Calculated properties

fcc elemental silver, lead on a lattice site (PbAg), substituted fraction x = 1/27 / r²SCAN+SOC (remark: doubtful) / density of states within about 0.4 eV of the Fermi level 0.265 states/eV per atom
Zr2NiAl8 (space group P4/mmm) / hybrid DFT (HSE06) / density of states within about 0.4 eV of the Fermi level 0.302 states/eV per atom
CaPdIn5 (space group P4/mmm) / hybrid DFT (HSE06) / density of states within about 0.4 eV of the Fermi level 0.300 states/eV per atom
Ti2Ru6B (space group Fm-3m) / DFT (PBEsol) / density of states within about 0.4 eV of the Fermi level 1.097 states/eV per atom
ordered Hf0.25Ti0.75As0.5P0.5 (space group P3m1) / DFT (r2SCAN) / density of states within about 0.4 eV of the Fermi level 0.379 states/eV per atom
NbWRuCo5 (space group Pmm2), neutral W vacancy, 32-atom cell / WC / density of states within about 0.4 eV of the Fermi level 1.264 states/eV per atom
L12 VPd3, zirconium replacing vanadium (Zr_V), substituted fraction x = 1/8 / DFT (r2SCAN) (remark: not the ground state) / density of states within about 0.4 eV of the Fermi level 0.782 states/eV per atom / spin polarisation near the Fermi level 60.39 % / net spin moment of the cell 10.5 μB / largest spin moment on one atom 1.786 μB
Si6C (space group R3m), Al substituting for C (site 1 of 2), 1 in 8 / DFT (PBEsol) / density of states within about 0.4 eV of the Fermi level 0.149 states/eV per atom
In6GaBi (space group P4/mmm) / GAM / density of states within about 0.4 eV of the Fermi level 0.478 states/eV per atom
Ti3GaN (space group R-3m) / DFT (r2SCAN) / density of states within about 0.4 eV of the Fermi level 1.042 states/eV per atom
Ca2Nb4Ir3Pt (space group Amm2) / DFT (r2SCAN) / density of states within about 0.4 eV of the Fermi level 0.538 states/eV per atom / shear modulus (Hill average) 53.99 GPa / Young's modulus (Hill average) 144.6 GPa / highest zone-centre vibration of the computed cell 282.2 cm⁻¹ / Poisson's ratio (Hill average) 0.339 / longitudinal speed of sound in a polycrystal 4.765 km/s
skutterudite rhodium triphosphide / TPSS / density of states within about 0.4 eV of the Fermi level 0.134 states/eV per atom
ScPt6Al (space group P4/mmm), gallium replacing platinum (GaPt) (next to 4 Al and 8 Pt), substituted fraction x = 1/24 / DFT (r2SCAN) / density of states within about 0.4 eV of the Fermi level 0.435 states/eV per atom
MoN (molybdenum mononitride) (space group P31c), zinc replacing molybdenum (ZnMo) (site 1 of 2), substituted fraction x = 1/24 / DFT-LDA / density of states within about 0.4 eV of the Fermi level 0.391 states/eV per atom
Ba2CuWO6 (space group I4/mmm), neutral vacant barium site (VBa), simulation box of 30 atoms / DFT (PBEsol) (remark: doubtful: the moment doesn't fit the electron count, so bands are partly filled on this k-mesh) / density of states within about 0.4 eV of the Fermi level 0.455 states/eV per atom / spin polarisation near the Fermi level -5.97 % / net spin moment of the cell 1.607 μB / largest spin moment on one atom 0.305 μB
CuAu-type NbIr, aluminum replacing niobium (AlNb), doped with 12.5% aluminum / hybrid DFT (HSE06) / density of states within about 0.4 eV of the Fermi level 0.375 states/eV per atom